With transition-state theory on r2SCAN-D4//PBE0-D3(BJ), we obtain for the gas-phase reaction Rh(acac)(C2H4)2 + H2 → RhH(C2H4)2 + Hacac (acac: acetylacetonato) (remark: not checked against measurements; the saddle lies below the separated products; oxidative addition wasn't searched) a log10 of the effective first-order rate constant in s⁻¹ for 100 Pa of coreactant at 200 °C of -7.6, a log10 of the effective first-order rate constant in s⁻¹ for 100 Pa of coreactant at 300 °C of -5.5 and a log10 of the effective first-order rate constant in s⁻¹ for 100 Pa of coreactant at 400 °C of -4.0.
With rev-vdW-DF2, we obtain for HCl on Al/Co-terminated CoAl(110) (remark: this method missed its lab check on binding energies) an adsorption Gibbs free energy ΔG_ads(T, p) at T = 200 °C and p = 10 Pa, harmonic approximation of 0.69 eV, an adsorption Gibbs free energy ΔG_ads(T, p) at T = 300 °C and p = 10 Pa, harmonic approximation of 0.88 eV and an adsorption Gibbs free energy ΔG_ads(T, p) at T = 400 °C and p = 10 Pa, harmonic approximation of 1.07 eV.
Calculations on the splitting of a free CoBr(CO)3 molecule into neutral Co(CO)3 and Br fragments with r2SCAN-D4//ωB97X-D3(BJ) (remark: not checked against measurements; a ground state's spin is unsure) yield a bond dissociation energy D_0 of 2.88 eV.
Calculations on the gas-phase dissociative ionization e⁻ + AlCl2(NHMe) → AlCl(NHMe) + Cl⁺ + 2 e⁻ with PBE0-D3(BJ)//ωB97X-D3(BJ) (remark: not checked against measurements) yield a thermochemical onset at 0 K of 17.93 eV.
With RPBE on rescaled r2SCAN geometries, we obtain for a free-standing 0.55 nm thick (0001) film of Pd2Si (space group P-62m) (3 atomic layers, both faces Pd/Si-terminated and cut 1.75 Å above the next Pd/Si layer, 300 K, current along [1-100]) (remark: not checked against measurements) a Sharvin conductance per width GSh/W at a Fermi-level offset of -0.2 eV of 2.64 G₀/nm, a Sharvin conductance per width GSh/W at a Fermi-level offset of -0.1 eV of 3.39 G₀/nm, a Sharvin conductance per width GSh/W at a Fermi-level offset of +0.1 eV of 6.40 G₀/nm and a Sharvin conductance per width GSh/W at a Fermi-level offset of +0.2 eV of 6.10 G₀/nm.
With r2SCAN-D4//ωB97X-D3(BJ), we obtain for the gas-phase dissociative ionization e⁻ + Zn(allyl)Me → ZnMe⁺ + allyl + 2 e⁻ (remark: not checked against measurements) a thermochemical onset at 0 K of 9.64 eV.
With HSE06 on r2SCAN geometries, we obtain for a Zn atom (bonded to 4 O at 1.91 to 2.03 Å) in InGaZnO4 (amorphous, low density, 5.53 g/cm³) (defect-free, melt-quenched sample 7) (remark: such values missed their lab check; a learned potential made the glass; the sign means little, as η is near 1) a nuclear quadrupole coupling constant C_Q of ⁶⁷Zn of -22.7 MHz.
With r2SCAN + T-matrix and Boltzmann transport, we obtain for Au_Al in aluminium nitride (AlN) (defect charge +1, spin moment 3 μB, concentration 1·10²⁰ cm⁻³, RTA solution at T = 300 K, neglecting scattering by free electrons and holes) (remark: this method missed its lab check on dopants that give free carriers; the defect's scattering is probably a little low; leaves out scattering by the defect's spin or reorientation) a phonon frequency f_50 at 50% of the accumulated κph of 6.5 THz and a phonon mean free path (MFP) at which cumulative κ reaches 50% of the total of 71 nm.
Calculations on Ge (Fd-3m) doped with 0.781 at.% substitutional As (3.4×10²⁰ cm⁻³) (neutral dopants arranged periodically, fixed undoped r2SCAN cell, without spin-orbit interaction, Ec evaluated at L) with r²SCAN (remark: not checked against measurements) yield a relative band velocity at EF (doped/undoped, with the dopant-array band-folding correction) of 1.03, an unfolded-band spectral weight at kF of 96 %, a relative As weight in the band's Fermi-surface states of 5.0 % and a contribution of the replaced host atom to the band at the Fermi surface before doping of 0.8 %.
Calculations on the reaction In (adatom) + Sb (top layer) → In (top layer) + Sb (adatom) (incorporation of an adatom) on clean Si(001)-2×1, with its top layer of Sb (2.36 nm² cell) with r2SCAN+rVV10 (remark: includes a rearrangement of the surface) yield a mean length of the In atom's bonds to the host (as an adatom) of 3.19 Å.
With HSE06 ΔSCF on r2SCAN+rVV10 geometries, we obtain for a C atom (in C3H7O; bonded to H, O and 2 C) of reacted acetone (turned into C3H7O (with H from the slab, on Si)) on Si(100)-(2×1), with one H on each dimer atom (coverage 0.85 per nm²) (remark: other products may be lower) a C 1s core ionization energy (relative to the vacuum level of the surface with no adsorbate, calibrated using one experimental peak) of 290.99 eV.
With ωB97M-V//ωB97X-D3(BJ), we obtain for the gas-phase dissociation C2HF → C2H + F (parent molecule: fluoroacetylene) (remark: not checked against measurements) a bond dissociation energy D_0 of 5.75 eV.
With PBE0-D3(BJ)/SMD//B3LYP-D4, we obtain for the aqueous cleavage of the Si-N bond of Si(NHSiH3)2(OH)-NHSiH3 (a cluster model of silicon nitride) by NH3 (3 further explicit waters, etchant at 1 mol/L, associative path) (remark: this method missed its lab check; ωB97M-V's Si-N barriers are far below those from measured etch rates) a ΔG‡(25 °C, largest rise from reactants or any earlier minimum) of 91.1 kJ/mol and a log₁₀(k_TST/s⁻¹) per bond (25 °C, [etchant] = 1 M) of -3.2.
With r2SCAN+rVV10, we obtain for cubic rocksalt (B1) GaN with magnesium and zirconium substituting 8.33% and 8.33% of the cations, respectively (cell and ions relaxed to zero stress, single Ga40Mg4Zr4N48 SQS cell) an average AIM (Bader) charge of Ga of 1.74 e, an average AIM (Bader) charge of Zr of 2.39 e, an average AIM (Bader) charge of Mg of 1.72 e and an average AIM (Bader) charge of N of -1.79 e.
With GGA-PBEsol, we obtain for coherently strained Cu on Al(110) (remark: the same calculation in r2SCAN+rVV10 missed its lab check on wetting; two layers have merged into one denser, buckled layer; includes a change of the substrate itself) a formation energy per atom of monolayer 2 relative to the unstrained bulk metal of 0.41 eV.
With r2SCAN-D4/SMD//B3LYP-D4, we obtain for the aqueous cleavage of the Si-O bond of SiF2-O in the ring SiF2O(SiH2O)2 (a cluster model of strained SiO2) by water (3 additional explicit water molecules, pure water, associative pathway, not the lowest one found) (remark: this method missed its lab check) a ΔG‡(25 °C, largest rise from reactants or any earlier minimum) of 35.6 kJ/mol.